Simulation summary

compound	space group	case	theory	remark	result	measured
Ti5AlC2	P-6m2	-	PBEsol	-	heat of formation -0.62 eV atom⁻¹	-
Cd₃ZnS₃Te	R3m	-	GW (G₀W₀@r²SCAN)	-	calculated smallest direct gap 1.848 eV	-
YCoBN	P4/nmm	-	PBEsol	-	single-crystal elastic constant C33 375.1 GPa; single-crystal elastic constant C44 117.3 GPa; ν_VRH 0.264; longitudinal wave velocity of the polycrystalline aggregate 7.511 km/s; shear sound speed (polycrystalline) 4.255 km/s; ΘD (elastic) 633.5 K	-
Sc5Pd	C2/m	-	PET-MAD-S 1.6 (machine-learned potential)	-	heat of formation -0.28 eV atom⁻¹	-
BaCa₃Se₄	P6₃/mmc	-	HSE06	-	heat of formation -2.20 eV atom⁻¹	-
Ru₂CuAl₃	P4/mmm	-	PET-OMat-S (machine-learned potential)	-	max. Γ phonon freq. (computed cell) 383.5 cm-1	-
scheelite-type PbWO₄	I4₁/a	started as C2/c	r2SCAN	-	minimum optical phonon frequency ω_min at the Γ point (imaginary modes negative) 59.10 cm-1; average electronic part of the relative permittivity 4.566; orientationally averaged refractive index in the long-wavelength limit 2.137; birefringence Δn (ne − no) -0.062	electronic permittivity 4.3 (single crystal, in the basal plane, 293 K, infrared reflectivity oscillator fit), refractive index 2.2 (single crystal, at 510 nm), size of the birefringence 0.08 (stolzite, at 589 nm)
FeTaTeSe₂	Pm	-	r²SCAN+D3(BJ)+SOC	not the ground state	near-Fermi-level density of states (DOS, window half-width ≈ 0.4 eV) 0.351 states/eV per atom; largest on-site spin moment 2.982 Bohr magnetons; maximum magnitude of the site-projected orbital moment 0.099 Bohr magnetons	-